YSeS in Immm, electrons / r2SCAN with spin–orbit coupling (remark: The undoped crystal's own electrons and holes change the coefficient by 10 μV/K or more up to 10¹⁸ per cm³ at 600 K and up to 10¹⁹ at 900 K, and the second set's often at heavier doping and lower temperature too. Those values hang on the gap, and on giving electrons and holes the same relaxation time. r2SCAN usually makes a gap too narrow. HSE06 gives these bands a gap of 1.24 eV) / Seebeck coefficient α for a doping density of 1e+18/cm³ at 600 K: -636 μV/K / Seebeck coefficient α for a doping density of 1e+19/cm³ at 600 K: -471 μV/K / Seebeck coefficient α for a doping density of 1e+20/cm³ at 600 K: -274 μV/K / Seebeck coefficient α for a doping density of 1e+21/cm³ at 600 K: -81 μV/K
SeS2 in P1, CB electrons / HSE06 with spin–orbit coupling / Seebeck coefficient α for a doping density of 1e+18/cm³ at 600 K: -609 μV/K / Seebeck coefficient α for a doping density of 1e+19/cm³ at 600 K: -413 μV/K / Seebeck coefficient α for a doping density of 1e+20/cm³ at 600 K: -231 μV/K / Seebeck coefficient α for a doping density of 1e+21/cm³ at 600 K: -108 μV/K
Zr2InC MAX phase in P63/mmc, p-type carriers / HSE06 with spin–orbit coupling / Seebeck coefficient α for a doping density of 1e+18/cm³ at 600 K: 2 μV/K / Seebeck coefficient α for a doping density of 1e+19/cm³ at 600 K: 2 μV/K / Seebeck coefficient α for a doping density of 1e+20/cm³ at 600 K: 2 μV/K / Seebeck coefficient α for a doping density of 1e+21/cm³ at 600 K: 5 μV/K
Sr2Cu2ZnO2S2 in I4/mmm, p-type carriers / HSE06 with spin–orbit coupling / Seebeck coefficient α for a doping density of 1e+18/cm³ at 600 K: 632 μV/K / Seebeck coefficient α for a doping density of 1e+19/cm³ at 600 K: 434 μV/K / Seebeck coefficient α for a doping density of 1e+20/cm³ at 600 K: 247 μV/K / Seebeck coefficient α for a doping density of 1e+21/cm³ at 600 K: 112 μV/K
ordered CuIn0.5Ga0.5O2 in P-3m1, p-type carriers / r2SCAN with spin–orbit coupling (remark: The undoped crystal's own electrons and holes change the coefficient by 10 μV/K or more up to 10¹⁸ per cm³ at 600 K and up to 10¹⁹ at 900 K, and the second set's often at heavier doping and lower temperature too. Those values, of which some even have their sign reversed, hang on the gap, and on giving electrons and holes the same relaxation time. r2SCAN usually makes a gap too narrow. HSE06 gives these bands a gap of 1.86 eV) / Seebeck coefficient α for a doping density of 1e+18/cm³ at 600 K: 756 μV/K / Seebeck coefficient α for a doping density of 1e+19/cm³ at 600 K: 670 μV/K / Seebeck coefficient α for a doping density of 1e+20/cm³ at 600 K: 473 μV/K / Seebeck coefficient α for a doping density of 1e+21/cm³ at 600 K: 272 μV/K
LiAsF6 in R-3, electrons / r2SCAN with spin–orbit coupling / Seebeck coefficient α for a doping density of 1e+18/cm³ at 600 K: -607 μV/K / Seebeck coefficient α for a doping density of 1e+19/cm³ at 600 K: -409 μV/K / Seebeck coefficient α for a doping density of 1e+20/cm³ at 600 K: -219 μV/K / Seebeck coefficient α for a doping density of 1e+21/cm³ at 600 K: -74 μV/K
In7RhGeO8 in F-43m, CB electrons / r2SCAN with spin–orbit coupling / Seebeck coefficient α for a doping density of 1e+18/cm³ at 600 K: -367 μV/K / Seebeck coefficient α for a doping density of 1e+19/cm³ at 600 K: -183 μV/K / Seebeck coefficient α for a doping density of 1e+20/cm³ at 600 K: -61 μV/K
In2AlSb3 in I-4m2, CB electrons / r2SCAN with spin–orbit coupling (remark: The undoped crystal's own electrons and holes change the coefficient by 10 μV/K or more up to 10¹⁸ per cm³ at 900 K, and the second set's often at heavier doping and lower temperature too. Those values hang on the gap, and on giving electrons and holes the same relaxation time. r2SCAN usually makes a gap too narrow. HSE06 gives these bands a gap of 0.70 eV) / Seebeck coefficient α for a doping density of 1e+18/cm³ at 600 K: -247 μV/K / Seebeck coefficient α for a doping density of 1e+19/cm³ at 600 K: -169 μV/K / Seebeck coefficient α for a doping density of 1e+20/cm³ at 600 K: -139 μV/K
Zr2Pd2AlSb in I-42d, p-type carriers / HSE06 with spin–orbit coupling / Seebeck coefficient α for a doping density of 1e+18/cm³ at 600 K: 705 μV/K / Seebeck coefficient α for a doping density of 1e+19/cm³ at 600 K: 562 μV/K / Seebeck coefficient α for a doping density of 1e+20/cm³ at 600 K: 365 μV/K / Seebeck coefficient α for a doping density of 1e+21/cm³ at 600 K: 172 μV/K
KNaGeO3 in Pna21, p-type carriers / r2SCAN with spin–orbit coupling (remark: The holes are so heavy that they may hop rather than move in bands, which the calculation assumes) / Seebeck coefficient α for a doping density of 1e+18/cm³ at 600 K: 816 μV/K / Seebeck coefficient α for a doping density of 1e+19/cm³ at 600 K: 618 μV/K / Seebeck coefficient α for a doping density of 1e+20/cm³ at 600 K: 419 μV/K / Seebeck coefficient α for a doping density of 1e+21/cm³ at 600 K: 219 μV/K
PrCuSn in P63/mmc, CB electrons / DFT-HSE06 / Seebeck coefficient α for a doping density of 1e+18/cm³ at 600 K: -15 μV/K / Seebeck coefficient α for a doping density of 1e+19/cm³ at 600 K: -15 μV/K / Seebeck coefficient α for a doping density of 1e+20/cm³ at 600 K: -15 μV/K / Seebeck coefficient α for a doping density of 1e+21/cm³ at 600 K: -18 μV/K
C8H8BF2LiN2O4 in P21/m, p-type carriers / HSE06 with spin–orbit coupling (remark: The holes are so heavy that they may hop rather than move in bands, which the calculation assumes) / Seebeck coefficient α for a doping density of 1e+18/cm³ at 600 K: 771 μV/K / Seebeck coefficient α for a doping density of 1e+19/cm³ at 600 K: 572 μV/K / Seebeck coefficient α for a doping density of 1e+20/cm³ at 600 K: 373 μV/K / Seebeck coefficient α for a doping density of 1e+21/cm³ at 600 K: 166 μV/K